Relaxed structures from a DFT study of interstitial O near the interface of ZrO2/SiO2 on Si(001)

They can include metastable forms and reference structures, such as a clean host or a free molecule. Learned potentials proposed many of the starting structures, and made any amorphous part.

A periodic cell (H8O261Si244Zr66, charge -1, net moment 1 μB), relaxed in HSE06:
579
Lattice="10.8885 10.8885 0 -10.8885 10.8885 0 1.0815 -0.3679 38.1182" pbc="T T T"
O -7.842 8.262 -0.002
O -8.016 13.6 0.172
O 2.871 13.593 0.207
Si 1.992 7.045 0.345
O -2.57 8.082 0.257
Si -1.438 9.246 0.297
Si -6.858 14.745 0.285
Si 4.058 14.706 0.309
O -2.499 19.056 0.269
Si -1.339 20.192 0.33
Si 1.598 1.728 0.414
Si 4.124 9.361 0.436
Si 2.062 17.913 0.397
Si -3.696 6.948 0.526
Si -6.757 9.391 0.468
Si 1.633 12.568 0.461
Si -3.587 17.878 0.524
Si -1.697 3.567 0.635
Si -3.373 12.691 0.603
Si 7.536 12.665 0.59
Si -1.671 14.439 0.669
Si 0.252 8.138 1.562
Si -8.049 10.948 1.64
Si 0.298 19.012 1.583
Si 3.018 5.462 1.71
Si 5.671 8.172 1.745
Si -2.411 10.895 1.738
Si 2.862 10.907 1.663
Si 5.698 13.639 1.683
Si -5.209 13.685 1.674
Si -2.574 5.368 1.827
Si -5.244 8.18 1.79
Si 8.515 10.909 1.763
Si -2.525 16.27 1.841
Si 3.062 16.32 1.751
Si 0.116 2.756 1.871
Si 0.134 13.61 1.893
Si -1.093 6.783 3.014
Si -9.325 9.525 3.029
Si 1.538 9.512 3.025
Si 4.299 12.242 3.01
Si -6.604 12.273 2.995
Si -1.057 17.673 3.038
Si 1.572 4.155 3.08
Si 4.355 6.789 3.119
Si -3.846 9.562 3.081
Si 7.056 9.556 3.065
Si 1.585 15.022 3.097
Si -1.081 1.298 3.231
Si -3.95 4.085 3.186
Si -6.531 6.783 3.165
Si -1.098 12.157 3.22
Si -3.945 14.998 3.175
Si -7.956 8.179 4.421
Si -2.47 8.152 4.396
Si 2.93 8.172 4.401
Si -5.252 10.913 4.407
Si 5.655 10.894 4.413
Si -7.95 13.626 4.396
Si 2.952 13.606 4.406
Si -2.461 19.041 4.394
Si -2.523 2.701 4.473
Si 0.223 5.478 4.459
Si -10.611 10.824 4.519
Si 0.266 10.815 4.522
Si -2.528 13.587 4.455
Si -5.238 16.351 4.548
Si 0.243 16.356 4.474
Si -5.228 5.448 4.567
Si -1.142 4.086 5.803
Si 4.264 4.075 5.822
Si -3.817 6.822 5.83
Si 1.582 6.831 5.799
Si -6.587 9.537 5.79
Si -1.14 9.48 5.824
Si 4.298 9.527 5.782
Si -3.896 12.245 5.802
Si 1.617 12.243 5.81
Si 6.999 12.237 5.809
Si -9.267 12.253 5.809
Si -1.143 14.966 5.796
Si 4.267 14.953 5.833
Si -3.821 17.714 5.82
Si 1.587 17.721 5.813
Si -1.136 20.377 5.82
Si -2.516 10.874 7.137
Si 8.379 10.873 7.143
Si 0.226 2.717 7.157
Si -2.483 5.439 7.195
Si 2.92 5.46 7.159
Si 0.221 8.142 7.19
Si -5.213 8.18 7.164
Si 5.673 8.178 7.161
Si -7.926 10.898 7.186
Si 2.963 10.89 7.183
Si -5.242 13.609 7.162
Si 0.224 13.601 7.156
Si 5.651 13.601 7.169
Si -2.488 16.325 7.183
Si 2.926 16.347 7.166
Si 0.218 19.035 7.191
Si -1.161 1.352 8.503
Si -3.878 4.07 8.526
Si 1.571 4.104 8.516
Si -6.581 6.8 8.518
Si 4.304 6.798 8.515
Si -9.308 9.52 8.524
Si -3.85 9.536 8.529
Si 1.581 9.516 8.524
Si 7.037 9.535 8.527
Si -1.164 12.238 8.5
Si -3.881 14.961 8.521
Si 1.569 14.991 8.515
Si -1.132 6.796 8.566
Si -6.565 12.259 8.55
Si 4.322 12.253 8.55
Si -1.138 17.684 8.559
Si 2.96 2.773 9.867
Si -5.231 5.434 9.89
Si 0.219 5.428 9.915
Si 5.655 5.434 9.888
Si -7.928 8.171 9.885
Si -2.513 8.166 9.907
Si 2.961 8.168 9.886
Si 8.373 8.164 9.905
Si -5.187 10.902 9.896
Si 0.176 10.855 9.854
Si 5.702 10.899 9.897
Si 11.066 10.858 9.857
Si -2.534 13.584 9.879
Si 8.358 13.584 9.885
Si 2.96 13.66 9.864
Si 0.216 16.318 9.909
Si 1.567 1.37 11.104
Si 1.566 12.256 11.1
Si -1.196 4.074 11.228
Si -3.893 6.804 11.249
Si 1.593 6.808 11.247
Si 6.993 6.805 11.247
Si -6.527 9.525 11.226
Si 4.362 9.522 11.227
Si -1.198 14.962 11.222
Si 1.591 17.698 11.242
Si 4.321 4.095 11.3
Si -1.176 9.528 11.293
Si 9.711 9.528 11.29
Si -3.856 12.237 11.314
Si 7.032 12.236 11.315
Si 4.321 14.983 11.298
Si -7.916 10.964 12.432
Si 2.972 10.963 12.429
Si 0.178 2.643 12.467
Si 0.176 13.531 12.461
Si -2.547 5.45 12.607
Si 2.97 5.505 12.639
Si 0.224 8.159 12.607
Si -2.547 16.34 12.601
Si 2.968 16.395 12.633
Si 0.224 19.049 12.603
Si -5.203 8.169 12.662
Si 5.686 8.167 12.663
Si -2.554 10.839 12.726
Si 8.334 10.837 12.725
Si -5.208 13.607 12.688
Si 5.68 13.608 12.688
Si 1.534 4.034 13.742
Si 1.532 14.922 13.734
Si -9.219 9.594 13.769
Si 1.671 9.593 13.768
Si -1.157 6.806 13.962
Si -6.609 12.196 13.961
Si -1.104 12.202 13.957
Si 4.278 12.195 13.958
Si 9.784 12.2 13.959
Si -1.157 17.696 13.957
Si -6.635 6.914 14.078
Si 4.256 6.912 14.083
Si -3.875 15.002 14.054
Si 7.012 15 14.06
Si -3.881 9.467 14.18
Si 7.007 9.467 14.179
Si 2.62 2.51 15.107
Si 0.042 5.167 15.099
Si 2.619 13.4 15.099
Si 0.044 16.058 15.093
Si 0.561 0.172 15.188
Si -2.169 2.952 15.229
Si -7.61 8.77 15.248
Si 3.28 8.771 15.247
Si 0.561 11.061 15.185
Si -2.167 13.846 15.222
Si -5.789 10.392 15.257
Si 5.1 10.394 15.256
Si -5.037 5.759 15.351
Si 5.855 5.755 15.353
Si -2.645 7.836 15.501
Si 8.244 7.835 15.499
O 1.563 1.381 15.624
O 1.562 12.271 15.622
O -1.052 4.07 15.694
O -1.05 14.962 15.689
O -3.826 6.755 15.795
O 7.065 6.754 15.795
H 0.822 5.79 16.19
H 0.827 16.681 16.182
O 3.029 14.209 16.444
O 3.03 3.313 16.455
O 0.318 10.24 16.584
O -2.725 13.088 16.556
O 8.168 13.077 16.564
O 0.319 21.129 16.588
O 2.498 8.658 16.714
H -5.507 10.817 16.658
H 5.381 10.82 16.656
O 2.496 19.544 16.716
O 5.129 5.388 16.762
O 5.116 16.292 16.759
O -1.98 8.095 16.987
O -1.975 18.983 16.981
Si 1.29 9.364 17.564
Si 1.291 20.254 17.568
O 6.468 14.443 17.931
Si 2.569 3.386 18.005
O -0.859 5.929 18.038
Si 2.569 14.275 17.994
O -4.426 14.424 17.959
O -0.851 16.82 18.035
O 1.056 4.002 18.127
Si -3.03 13.612 18.058
Si 7.852 13.614 18.06
O 1.058 14.891 18.123
Si 5.309 4.643 18.177
Si -1.101 7.519 18.238
O 0.341 8.249 18.244
Si 5.304 15.536 18.167
Si -1.102 18.408 18.237
O 0.338 19.144 18.251
O -1.676 3.493 18.528
O -1.672 14.386 18.523
O -8.26 12.8 18.632
O 2.631 12.795 18.611
O 3.816 4.208 18.666
Si -0.401 4.511 18.696
O -8.92 10.269 18.722
O 1.961 10.268 18.721
O 3.816 15.092 18.66
Si -0.397 15.402 18.695
O -3.404 12.397 19.026
O 7.447 12.419 19.042
O -4.97 5.567 19.347
O 5.928 5.57 19.348
Si -8.848 11.645 19.58
Si 2.041 11.649 19.567
O -1.864 7.776 19.67
O -1.877 18.656 19.663
O 0.532 1.228 19.96
O -4.259 10.111 20.042
O 6.608 10.116 20.05
O 0.537 12.132 19.95
O -0.196 4.746 20.268
Si -3.37 11.455 20.326
Si 7.498 11.458 20.331
O -0.191 15.634 20.268
O -1.784 11.143 20.541
O 9.086 11.143 20.517
Si -4.542 5.206 20.871
O -7.975 11.476 20.921
O 2.919 11.484 20.906
Si -4.528 16.1 20.872
Si -0.534 1.02 21.133
O -3.096 4.559 21.143
Si -0.513 11.919 21.138
O -3.085 15.444 21.144
Si -1.709 8.01 21.275
Si -1.707 18.897 21.266
Zr -4.938 8.828 21.367
Zr 5.947 8.831 21.386
O -5.628 15.073 21.506
O 5.256 15.059 21.507
O -4.56 6.676 21.567
O 6.348 6.68 21.57
O -0.521 19.839 21.634
O -0.544 8.967 21.674
O -3.844 12.123 21.708
O 7.041 12.115 21.724
O 3.22 5.776 21.752
O 3.234 16.66 21.754
O -0.888 2.414 21.943
Zr -1.201 4.47 21.887
O 4.101 8.242 21.886
Zr -1.19 15.366 21.892
O -6.779 8.246 21.957
O -0.873 13.309 21.951
O -1.596 6.6 22.117
O -3.062 8.587 22.068
O 7.843 8.594 22.074
O -1.59 17.491 22.118
O 2.842 3.167 22.235
O 1.521 7.703 22.249
O 2.833 14.049 22.23
Si 3.874 4.392 22.273
Si 3.869 15.267 22.277
O 1.523 18.572 22.25
Si 2.995 7.211 22.45
O 0.157 11.186 22.419
O 10.991 11.164 22.424
Si 2.994 18.082 22.468
O -5.535 10.3 22.652
O 5.344 10.297 22.679
Zr -7.765 11.931 22.844
Zr 3.121 11.933 22.828
O 0.363 4.814 23.215
Zr 0.67 9.242 23.216
O 0.373 15.69 23.237
Zr 0.662 20.114 23.206
Zr -3.336 6.65 23.398
O -8.337 9.965 23.358
O 2.572 9.972 23.368
Zr -3.325 17.552 23.405
Zr -4.328 11.767 23.611
Zr 6.554 11.764 23.63
O -6.021 12.849 23.669
O 4.848 12.834 23.68
O 1.564 1.826 23.784
O 1.591 12.717 23.827
O 3.833 4.623 23.922
O -4.446 5.036 23.928
O 3.832 15.492 23.928
O -4.44 15.939 23.924
Zr -0.489 1.544 24.05
O -2.062 4.892 24.008
O -2.055 15.782 24.013
O 3.334 7.246 24.115
O -5.029 7.635 24.127
O 5.862 7.651 24.119
Zr -0.471 12.449 24.057
O -2.495 12.906 24.088
O 8.384 12.904 24.092
O 3.326 18.104 24.131
Zr 1.826 3.842 24.228
Zr -6.477 9.219 24.222
Zr 4.406 9.239 24.265
Zr 1.833 14.728 24.264
Zr -0.493 6.042 24.817
O 0.545 7.852 24.774
O -0.269 10.643 24.844
O 10.607 10.625 24.847
Zr -0.49 16.92 24.842
O 0.551 18.724 24.77
O -2.192 7.465 24.856
O -2.182 18.347 24.877
O -4.685 10.179 24.976
O 6.214 10.178 25.001
Zr 5.012 5.958 25.084
Zr -3.402 14.532 25.135
Zr 7.483 14.527 25.143
Zr 5.01 16.835 25.094
O -7.204 11.22 25.155
O 3.694 11.203 25.21
O 0.085 3.083 25.332
O 0.095 13.972 25.364
O 1.35 5.494 25.534
O -4.329 12.59 25.62
O 6.549 12.596 25.626
O 1.359 16.379 25.559
Zr -6.372 13.1 25.82
Zr 4.51 13.089 25.836
O 2.688 3.018 25.943
O 2.692 13.924 26.005
O -5.325 14.918 26.03
O 5.566 14.918 26.046
Zr 2.108 7.325 26.134
O -7.204 8.776 26.121
Zr 2.122 18.208 26.132
O 3.683 8.77 26.156
O -4.211 6.286 26.435
O 6.682 6.278 26.433
O 3.718 6.035 26.605
O -2.314 9.795 26.612
O 8.578 9.77 26.645
O 3.739 16.927 26.63
O -1.136 6.018 26.69
O -1.127 16.892 26.713
Zr -2.613 7.609 26.871
Zr 8.278 7.589 26.892
Zr -0.395 10.438 26.924
Zr 10.493 10.433 26.918
Zr 6.775 10.645 26.897
Zr -4.106 10.681 26.859
O 1.444 0.789 26.976
O -2.918 3.769 27.038
O 1.26 9.146 27.006
Zr -7.886 10.476 27.013
O 1.456 11.688 27.006
O -2.921 14.647 27.028
O 1.256 20.021 26.995
Zr 2.997 10.467 27.07
Zr 0.909 2.733 27.234
O -0.972 12.372 27.176
O 9.905 12.362 27.159
Zr 0.915 13.627 27.282
O -6.2 11.775 27.437
O 4.694 11.791 27.472
O 6.47 8.813 27.685
O -4.417 8.856 27.682
Zr -4.409 15.803 28.011
Zr 6.48 15.818 28.012
O -0.94 7.973 28.103
O -0.925 18.824 28.14
O 1.862 6.875 28.168
O 1.89 17.768 28.18
O -0.511 3.941 28.313
O -3.66 12.047 28.307
O 7.253 12.04 28.295
O 2.26 3.717 28.386
O -0.525 14.831 28.357
Zr 8.877 13.394 28.549
O 2.228 14.661 28.469
Zr 3.331 5.458 28.603
Zr -2.027 13.386 28.56
O -5.992 14.551 28.566
O 4.893 14.568 28.58
Zr 3.347 16.361 28.642
O -2.89 6.216 28.659
O -2.886 17.082 28.672
Zr -0.958 5.892 28.863
Zr -0.949 16.781 28.899
O -5.696 6.41 28.976
O 5.18 6.373 28.96
O -8.095 9.683 28.978
O 2.747 9.698 29.04
O 10.598 10.327 29.015
O -0.294 10.361 29.002
Zr 0.794 8.534 29.131
Zr 0.828 19.409 29.116
Zr 5.586 12.775 29.341
Zr -5.326 12.768 29.358
O 0.832 1.874 29.493
Zr -5.131 8.356 29.526
O 0.886 12.776 29.537
O 7.266 14.346 29.548
Zr 5.804 8.296 29.562
O -3.607 14.387 29.561
O -5.517 10.521 29.802
O 5.418 10.479 29.769
O -7.215 12.4 29.997
O 3.726 12.399 30.05
O 0.099 6.972 30.234
Zr 2.274 2.972 30.332
O 0.179 17.852 30.257
O 2.692 5.089 30.424
O 9.199 12.732 30.433
O -1.665 12.762 30.429
Zr 2.337 13.849 30.378
O 7.477 8.283 30.477
O 2.901 15.994 30.53
O -3.545 8.293 30.562
Zr 3.645 10.329 30.688
Zr -7.333 10.376 30.657
Zr 10.864 11.382 30.741
Zr -0.02 11.383 30.76
O -1.423 4.626 30.891
O -6.475 8.509 31.044
O 4.454 8.471 31.035
O 0.819 9.388 31.035
O -1.368 15.552 31.011
O 0.983 20.275 31.017
O -5.102 13.423 31.396
O 5.831 13.382 31.419
Zr 7.878 14.125 31.57
Zr -3.032 14.198 31.579
O 1.922 0.872 31.761
O 0.951 3.673 31.786
O 1.934 11.741 31.801
O 1.065 14.613 31.847
Si 7.804 8.459 32.047
Si -0.392 4.5 32.115
Si -3.221 8.455 32.137
O 3.411 3.392 32.18
Si -0.295 15.417 32.202
O -3.822 4.939 32.275
Zr 0.223 7.924 32.349
O 3.511 14.274 32.251
Zr 0.369 18.819 32.346
O -1.596 18.878 32.332
O 4.353 5.986 32.378
O -1.788 7.861 32.404
O -1.051 10.999 32.449
O -3.874 15.801 32.382
O 2.464 18.122 32.445
Zr 2.391 5.246 32.549
O 2.232 7.297 32.451
O 7.5 9.99 32.453
O 9.907 11.024 32.473
O -3.474 9.991 32.563
Zr 2.555 16.092 32.647
O 0.219 5.838 32.743
Si -6.138 13.546 32.656
Si 4.819 13.467 32.698
O 3.241 9.803 32.811
O 7.81 12.609 32.832
O -3.084 12.654 32.802
O 0.379 16.757 32.797
O -4.424 7.607 32.938
O 6.699 7.57 32.857
O -7.692 9.866 32.872
O -6.668 12.048 33.041
Zr -6.76 8.002 33.126
Si -2.506 11.188 33.115
Si 8.427 11.154 33.105
Si -8.164 11.393 33.149
O 4.254 11.99 33.059
O 4.728 16.829 33.107
Zr 4.055 7.8 33.187
Si 2.76 11.301 33.157
O -1.158 3.606 33.269
Si -4.525 5.947 33.28
O -1.017 14.53 33.377
Si 6.647 6.03 33.479
O -5.533 14.227 34.002
O 5.433 14.163 34.044
O 5.221 6.212 34.242
O 0.194 8.744 34.156
O 0.463 19.676 34.151
O 1.912 0.82 34.477
O 2.38 5.268 34.529
O 1.986 11.566 34.52
O 2.475 16.149 34.614
O -3.112 16.731 34.608
O -3.752 5.853 34.712
O 8.292 10.945 34.728
O -2.604 11.061 34.743
Si -0.919 3.454 34.916
O 3.189 7.735 34.996
Si -0.765 14.331 35.004
O 3.609 18.505 35.011
O 0.609 2.911 35.278
O 0.709 13.664 35.33
O 3.472 2.56 35.54
O -1.313 4.91 35.488
O -1.722 7.48 35.476
O 8.814 13.378 35.465
O -2.04 13.491 35.517
Si -5.795 13.739 35.537
Si 1.946 1.977 35.622
Si 2.337 6.49 35.587
Si -0.216 8.13 35.575
O 3.531 13.339 35.558
Si 5.143 13.63 35.569
O -1.346 18.399 35.558
Si 0.095 19.144 35.62
Si -2.458 6.057 35.683
O 6.238 12.421 35.716
O -4.654 12.562 35.697
Si 2.022 12.719 35.66
O -0.89 15.802 35.659
Si 2.613 17.376 35.651
Si 7.848 12.107 35.754
Si -3.046 12.232 35.76
Si -2.033 16.962 35.751
O 0.805 6.931 35.919
O 1.193 18.044 36.028
O -0.123 9.202 36.826
O 5.462 14.629 36.825
O -5.481 14.721 36.811
O 0.063 20.206 36.879
O 1.869 1.274 37.088
O 2.804 5.93 37.053
O 1.939 12.032 37.128
O 3.021 16.75 37.099
O -3.062 5.98 37.193
O -2.823 16.886 37.17
H 5.841 9.587 37.35
O -2.735 11.732 37.259
O 8.189 11.652 37.26
H -0.138 3.635 37.428
H -5.016 9.59 37.381
H -0.076 14.471 37.467
O 4.119 7.869 38.082
